Simulation summary

With r2SCAN, we obtain for VNi4Ga3 in P4/mmm (remark: metallic, and in good metals electrons carry most of the heat) a Pugh ratio (K/G) of 3.23, a compressional wave velocity of 5.46 km/s, a transverse speed of sound of 2.56 km/s, an average acoustic velocity of 2.88 km/s, a θD of 375 K and a κL,min of 1.1 W m⁻¹ K⁻¹.